Computed values

Q: What does PBEsol+U+SOC give for a Ru dopant on a Ge site in post-perovskite magnesium metagermanate [No. 63] (sublattice concentration 1/6) (remark: doubtful: differences from other cells or methods may come from unequal k-meshes, smearings or other settings)?
A: The largest on-site spin moment is 1.331 μB.

Q: What does r2SCAN give for a Fe dopant on a Mn site in PdBi2MnO6 [No. 146] (sublattice concentration 1/4) (remark: not the ground state)?
A: The largest on-site spin moment is 3.865 μB.

Q: What does MS1 give for a sheet of CuF3?
A: The largest on-site spin moment is 1.174 μB.

Task: estimate the HLE17 result for a sheet of Ca2MnBr6.
Answer: largest on-site spin moment 4.613 μB

Q: What does r2SCAN give for SrVO3 [P21/m]?
A: The largest on-site spin moment is 0.808 μB.

Task: estimate the r²SCAN+rVV10 result for a neutral vacant Cs site (11-fold site) in Cs2Sb [No. 62] (48-atom simulation cell) (remark: doubtful: the result may have an error that comes from the set-up or the analysis).
Answer: largest on-site spin moment 0.066 μB

Task: estimate the vdW-DF-cx result for the (11-20) surface of RbMnVBr6 [No. 149] (t_film = 10.0 Å).
Answer: largest on-site spin moment 4.631 μB

Q: What does PBEsol give for a neutral Cl vacancy in a sheet of AsSeCl (36-atom cell)?
A: The largest on-site spin moment is 0.079 μB.

Q: What does r²SCAN+SOC give for BaSrZrMnO6 [No. 216] (remark: not the ground state)?
A: The largest on-site spin moment is 2.760 μB and the maximum on-site orbital magnetic moment (absolute value) is 0.018 μB.

Task: estimate the r2SCAN result for a Bi dopant on a Te site in RbK2TeH [No. 123] (sublattice concentration 1/8) (remark: doubtful).
Answer: largest on-site spin moment 0.656 μB

Q: What does TASK give for a neutral vacant Sn site in PdSnSe3 [No. 12] (30-atom simulation cell)?
A: The largest on-site spin moment is 0.462 μB.

Task: estimate the r2SCAN result for MnNiS2O8 [No. 164].
Answer: largest on-site spin moment 4.618 μB

Task: estimate the HISS result for the (110) surface of CuV2O6 (copper metavanadate) [No. 2] (t_film = 6.4 Å).
Answer: largest on-site spin moment 0.784 μB

Task: estimate the LDA+U+SOC result for the (100) surface of Pb2FeTaO6 (lead iron tantalate) [No. 87] (t_film = 5.6 Å) (remark: not the ground state).
Answer: largest on-site spin moment 4.169 μB and maximum on-site orbital magnetic moment (absolute value) 0.021 μB

Task: estimate the vdW-DF2 result for a free-standing 2D crystal of Mg2CoBr6 [No. 162] (1-layer).
Answer: largest on-site spin moment 2.467 μB

Task: estimate the HSE06 result for a Nb dopant on an Al site (site 3 of 3) in Al4CO4 (aluminum tetraoxycarbide) [No. 36] (Nb doping level: 6.25%) (remark: doubtful: differences from other cells or methods may come from unequal k-meshes, smearings or other settings).
Answer: largest on-site spin moment 0.877 μB

Task: estimate the LDA+U result for In2MnZnF6 [No. 225].
Answer: largest on-site spin moment 4.664 μB

Q: What does optB88-vdW+U give for CrGeO4 [No. 109]?
A: The largest on-site spin moment is 2.252 μB.

Q: What does HSEsol give for a Co dopant on a Pt site in L12 CrPt3 (sublattice concentration 1/24)?
A: The largest on-site spin moment is 3.428 μB.

Task: estimate the HISS result for the (100) surface of NiSb2O6 [P42/mnm] (9.3 Å film).
Answer: largest on-site spin moment 1.781 μB

Task: estimate the r2SCAN result for a Fe dopant on a Nb site in Ta2NbO6 [No. 136] (sublattice concentration 1/4).
Answer: largest on-site spin moment 3.477 μB

Q: What does HSE06 give for Ru substituting for In in YInO3 [P63cm] (1 in 6) (remark: doubtful: differences from other cells or methods may come from unequal k-meshes, smearings or other settings)?
A: The largest on-site spin moment is 2.009 μB.

Task: estimate the LDA+U result for In2MnTeO8 [No. 65].
Answer: largest on-site spin moment 3.031 μB

Q: What does r2SCAN give for a free-standing 2D crystal of UO2Br?
A: The largest on-site spin moment is 0.863 μB.

Q: What does HISS give for ScAg2CoF7 [No. 74] (remark: not the ground state)?
A: The largest on-site spin moment is 2.739 μB.

Task: estimate the HSE06 result for Co2Pd4Ni5 [No. 12].
Answer: largest on-site spin moment 2.386 μB

Task: estimate the Hartree-Fock result for Y6CoI10 [No. 2].
Answer: largest on-site spin moment 2.587 μB

Task: estimate the HSEsol result for a film with its surfaces parallel to the (11-20) planes of La4N2O (~9 Å thick, indexed on the ordered crystal's axes, outermost La replaced by Gd).
Answer: largest on-site spin moment 6.997 μB

Task: estimate the r2SCAN result for a Si dopant on a Sn site in Fe2TlSnO6 [No. 146] (sublattice concentration 1/4).
Answer: largest on-site spin moment 3.909 μB

Task: estimate the r2SCAN result for a Mn dopant on a Ge site in spinel nickel germanate (sublattice concentration 1/8) (remark: doubtful: the result may have an error that comes from the set-up or the analysis).
Answer: largest on-site spin moment 3.139 μB

Q: What does HSE06 give for a film with its surfaces parallel to the (010) planes of Ca2MnO4 (dicalcium manganate) (~14 Å thick, indexed on the ordered crystal's axes, outermost Ca replaced by Mg)?
A: The largest on-site spin moment is 3.110 μB.

Task: estimate the r2SCAN result for the (110) surface of CaV3O8 [No. 12] (t_film = 14.0 Å).
Answer: largest on-site spin moment 0.814 μB